crystal  space group  system  functional  volume [Å³ per atom]
Hf₅W  P4/mmm  -  HISS  21.7
Sn₂Ge₂Se₃Te  Pm  +4.5% uniaxial strain along [010]  rVV10  28.8